Computed values

NbWTi2O8 (No. 8)
functional: PBEsol
remark: doubtful: the cell isn't fully relaxed
incompressibility: 182 GPa

ordered Ta0.5Nb0.5C (No. 166), (10-10) surface plane, slab thickness = 4.6 Å
functional: PBE
surface energy per unit area: 3.4 J/m^2

HgSnCO (No. 160), V_Hg⁰ center, 64-atom cell, μ_i = μ_i(pure element)
functional: r2SCAN
formation energy E_f: 2.3 eV

LiF (Fm-3m)
functional: PBEsol
static dielectric constant ε_0: 9
lab value: static permittivity 8.9 (table mostly at 300 K)

ZrSiC2 (No. 160)
functional: revPBE
calculated band gap E_g: 1.0 eV

Fe2CoNi (No. 47)
functional: PBE
enthalpy of formation: 0.0 eV/atom

Ta2O5 (tantalum pentoxide) (No. 65), (010) surface plane, slab thickness = 13.1 Å
functional: PBE
surface energy per unit area: 0.6 J/m^2

CuSn4 (Ccce), (110) surface, 8.3 Å film
functional: PET-MAD-S 1.6 (machine-learned potential)
remark: doubtful
surface energy per unit area: 0.5 J/m^2

MgCd2C3N6 (No. 12)
functional: PBEsol
incompressibility: 99 GPa

greenockite (cadmium sulfide), Se_S center, on 1 of 18 sublattice sites
functional: HSE06
calculated max. energy gap near E_F: 2.297 eV
calculated energy gap between occupied and unoccupied states: 2.297 eV
lab value: undoped CdS (wurtzite, P63mc): band gap 2.42 eV (at Γ)

ScSi2NbO8 (No. 119), Hf_Nb center, on 1 of 4 sublattice sites
functional: PET-OMat-S (machine-learned potential)
ΔE_sub: -2.0 eV

D0a TaNi3, (100) surface plane, slab thickness = 6.4 Å
functional: PBE
workfunction: 4.7 eV

AlGa3N4 (P3m1)
functional: PET-OMat-S+D3(BJ) (machine-learned potential)
volume per atom: 11 Å3/atom

InSb (indium antimonide), Pb_In center, on 1 of 16 sublattice sites
functional: PBE
cell parameter a: 6.667 Å
mean distance between the dopant and its 4 nearest neighbours: 2.982 Å
atomic volume change ΔΩ/Ω_0: 1.253 %

W2Mo5 (No. 12)
functional: r²SCAN+SOC
mean density of states in a window of roughly ±0.2 eV centred on E_F: 0.528 states/eV per atom

ordered Hf0.5Ti0.5N (No. 187), (11-20) surface plane, slab thickness = 7.5 Å
functional: LDA
workfunction: 4.1 eV

SnSi2Ge3 (No. 44), (010) surface plane, d_slab = 18.0 Å, hydrogen termination
functional: SCAN
calculated E_g^dir: 0.644 eV

KAgSiO3 (No. 15), (001) surface plane, slab thickness = 7.5 Å
functional: PBEsol
ionisation energy: 5.2 eV

ordered In0.5Al0.5Sb0.5As0.5 (No. 156)
functional: PBE
cell parameter a: 4.379 Å
c: 7.180 Å
mass density: 4.715 g/cc
average nearest-neighbor distance: 2.589 Å
shortest interatomic distance d_min: 2.491 Å

ordered Al0.5Ga0.5N (No. 156)
functional: HSEsol
calculated max. energy gap near E_F: 3.988 eV
calculated energy gap between occupied and unoccupied states: 3.988 eV

zinc blende ZnS, Ag_Zn center, with 6.25% silver
functional: LDA
cell parameter a: 5.298 Å
mean distance between the dopant and its 4 nearest neighbours: 2.411 Å
atomic volume change ΔΩ/Ω_0: 0.778 %

PbSn2O3 (P21/m)
functional: HSE06@PBE
calculated E_g^dir: 2.150 eV

Heusler NbRu2Al, (110) surface plane, slab thickness = 6.5 Å
functional: MACE-MPA-0 (machine-learned potential)
surface energy per unit area: 2.3 J/m^2

ordered PbS0.5Se0.5 (No. 166), S_Se⁰ center, 28-atom cell, μ_i = μ_i(pure element)
functional: PBEsol
remark: doubtful: it includes the strain energy of another functional's geometry
formation energy E_f: 0.1 eV

ordered Sc0.5In0.5N (No. 123), (110) surface plane, slab thickness = 4.6 Å
functional: LDA
ionisation energy: 4.1 eV

NbMo (No. 65), V_Mo⁰ center, 32-atom supercell
functional: rev-vdW-DF2
mean density of states in a window of roughly ±0.4 eV centred on E_F: 0.797 states/eV per atom

Al6As4SbP (No. 8), (010) surface plane, slab thickness = 12.3 Å
functional: LDA
ionisation energy: 5.3 eV

tetragonal rutile tin dioxide, (100) surface plane, slab thickness = 7.2 Å
functional: PBEsol
surface energy per unit area: 1.3 J/m^2

MgSnN2 (magnesium tin nitride) (No. 187), V_Sn⁰ center, 32-atom cell, μ_i = μ_i(pure element)
functional: PET-OMAD-S (machine-learned potential)
formation energy E_f: 6.8 eV

Si3GeSn2 (No. 44), (100) surface plane, d_slab = 6.2 Å, hydrogen termination
functional: PBEsol
film thickness t between the outermost non-hydrogen atom centers: 4.232 Å
minimum interatomic distance excluding H atoms: 2.337 Å

TiN (titanium nitride), (110) surface plane, slab thickness = 9.0 Å
functional: PBEsol
workfunction: 3.1 eV
lab value: TiN (Fm-3m): work function 4.7 eV

ZrS2 (zirconium disulfide) (No. 14)
functional: PBEsol
volume per atom: 20 Å3/atom